First-principles data

1. Na2Ni(SeO4)2 (P-1): r2SCAN+U effective density of valence states at 300 K 6.7e+20 per cm³, distance to the next valence band of its spin 0.40 eV, distance to the valence top of the other spin 0.26 eV
2. AcCs2PuS4 (P2/m, No. 10): r2SCAN+rVV10 effective density of valence states at 300 K 9.4e+19 per cm³, distance to the next valence band of its spin 0.01 eV, distance to the valence top of the other spin 1.55 eV
3. O11P2Re2 (Pnma, No. 62): r2SCAN meta-GGA effective density of valence states at 300 K 4.2e+19 per cm³, distance to the next valence band of its spin 0.00 eV, distance to the valence top of the other spin 0.09 eV
4. Li4PuSc3Se8 (R-3m, No. 166): r2SCAN meta-GGA effective density of valence states at 300 K 4e+19 per cm³, distance to the next valence band of its spin 0.03 eV, distance to the valence top of the other spin 0.95 eV
5. K4ZnPu3O12 (Im-3m): r2SCAN meta-GGA effective density of valence states at 300 K 3.1e+19 per cm³, distance to the next valence band of its spin 0.28 eV, distance to the valence top of the other spin 1.19 eV
6. CsNpO6W (Imma, No. 74): r2SCAN meta-GGA effective density of valence states at 300 K 3.5e+19 per cm³, distance to the next valence band of its spin 0.21 eV, distance to the valence top of the other spin 1.72 eV
7. Br8KRbV2 (R-3, No. 148): r2SCAN+U+rVV10 effective density of valence states at 300 K 6.8e+20 per cm³, distance to the next valence band of its spin 0.00 eV, distance to the valence top of the other spin 1.13 eV
8. Br7Cr3Se (P3m1, No. 156): r2SCAN+U+rVV10 effective density of valence states at 300 K 3.2e+20 per cm³, distance to the next valence band of its spin 0.00 eV, distance to the valence top of the other spin 0.15 eV
9. orthorhombic lanthanum ytterbium oxide (Pnma, No. 62): r2SCAN meta-GGA effective density of valence states at 300 K 4e+19 per cm³, distance to the next valence band of its spin 0.09 eV, distance to the valence top of the other spin 0.55 eV
10. Cl9Cr2LiTl3 (P-3m1, No. 164): r2SCAN+U effective density of valence states at 300 K 1.6e+20 per cm³, distance to the next valence band of its spin 1.31 eV, distance to the valence top of the other spin 1.80 eV
11. C13H20Br2N4Ni (P-1, No. 2): r2SCAN+rVV10 effective density of valence states at 300 K 3e+20 per cm³, distance to the next valence band of its spin 0.01 eV, distance to the valence top of the other spin 0.34 eV
12. Ba2LaMoO6 (P2_1/c, No. 14): r2SCAN+U effective density of valence states at 300 K 5.7e+20 per cm³, distance to the next valence band of its spin 0.00 eV, distance to the valence top of the other spin 1.69 eV
13. H2Mg4NiO6 (P-3m1, No. 164): r2SCAN+U+rVV10 effective density of valence states at 300 K 1.3e+20 per cm³, distance to the next valence band of its spin 0.00 eV, distance to the valence top of the other spin 0.54 eV
14. Cl8Na2NpPu (P2/m, No. 10): r2SCAN+rVV10 effective density of valence states at 300 K 6.4e+20 per cm³, distance to the next valence band of its spin 0.07 eV, distance to the valence top of the other spin 2.59 eV
15. AuHfF6 (I4/mmm): r2SCAN meta-GGA effective density of valence states at 300 K 2.3e+20 per cm³, distance to the next valence band of its spin 1.21 eV, distance to the valence top of the other spin 0.45 eV
16. NaAmIrH6 (F-43m): r2SCAN meta-GGA effective density of valence states at 300 K 3.8e+21 per cm³, distance to the next valence band of its spin 0.00 eV
17. FeMn3O24P6Sn2 (P1, No. 1): r2SCAN+U effective density of valence states at 300 K 9.4e+19 per cm³, distance to the next valence band of its spin 0.06 eV, distance to the valence top of the other spin 1.56 eV
18. CaF8Li2Mo (I-4, No. 82): r2SCAN+U effective density of valence states at 300 K 2.3e+20 per cm³, distance to the next valence band of its spin 0.75 eV, distance to the valence top of the other spin 2.46 eV
19. AcCrMoO6 (P312, No. 149): r2SCAN+U effective density of valence states at 300 K 6.4e+19 per cm³, distance to the next valence band of its spin 0.26 eV, distance to the valence top of the other spin 1.37 eV
20. Br6PuRb2 (P4/mnc, No. 128): r2SCAN+rVV10 effective density of valence states at 300 K 2.7e+20 per cm³, distance to the next valence band of its spin 0.00 eV, distance to the valence top of the other spin 0.47 eV
21. Cl8Cs6V (Fm-3m, No. 225): r2SCAN+U+rVV10 effective density of valence states at 300 K 1.5e+21 per cm³, distance to the next valence band of its spin 0.00 eV, distance to the valence top of the other spin 2.32 eV
22. AgCuF6Hg (P4_2nm, No. 102): r2SCAN meta-GGA effective density of valence states at 300 K 1.4e+21 per cm³, distance to the next valence band of its spin 0.00 eV, distance to the valence top of the other spin 0.16 eV
23. Fe6LaMo6O36Sr11 (P1, No. 1): r2SCAN+U effective density of valence states at 300 K 1.5e+20 per cm³, distance to the next valence band of its spin 0.19 eV, distance to the valence top of the other spin 0.06 eV
24. CoMn5O24P6 (P1, No. 1): r2SCAN+U effective density of valence states at 300 K 2.2e+20 per cm³, distance to the next valence band of its spin 0.20 eV, distance to the valence top of the other spin 0.24 eV
25. Cr2TcAsO6 (P1): r2SCAN+U effective density of valence states at 300 K 3.7e+20 per cm³, distance to the next valence band of its spin 0.88 eV, distance to the valence top of the other spin 0.52 eV
26. Cl4Cs2Eu (I4/mmm, No. 139): r2SCAN+rVV10 effective density of valence states at 300 K 1.7e+21 per cm³, distance to the next valence band of its spin 0.00 eV
27. As2CaO8Rb3 (C2/m, No. 12): r2SCAN meta-GGA effective density of valence states at 300 K 3.5e+20 per cm³, distance to the next valence band of its spin 0.01 eV, distance to the valence top of the other spin 0.02 eV
28. Yb2(C3H2O6)3·6H2O (R32, No. 155): r2SCAN+rVV10 effective density of valence states at 300 K 1.1e+20 per cm³, distance to the next valence band of its spin 0.02 eV, distance to the valence top of the other spin 0.02 eV
29. CrF6Rb3 (Fm-3m, No. 225): r2SCAN+U effective density of valence states at 300 K 4.6e+21 per cm³, distance to the next valence band of its spin 0.00 eV, distance to the valence top of the other spin 2.41 eV
30. BaK2NpS4 (P2/m, No. 10): r2SCAN+rVV10 effective density of valence states at 300 K 7.7e+19 per cm³, distance to the next valence band of its spin 0.17 eV, distance to the valence top of the other spin 0.60 eV
31. Gd(SH)2Cl (P21/m): r2SCAN+rVV10 effective density of valence states at 300 K 2.4e+19 per cm³, distance to the next valence band of its spin 0.32 eV, distance to the valence top of the other spin 0.01 eV
32. Rb2CoPu3O12 (R-3m): r2SCAN meta-GGA effective density of valence states at 300 K 1.1e+21 per cm³, distance to the next valence band of its spin 0.01 eV, distance to the valence top of the other spin 0.34 eV